Crystal & Symmetry & Functional & Volume per atom [Å³/atom] \\
\hline
TaSi3C2Ge2 & #156 & rVV10 & 15.7 \\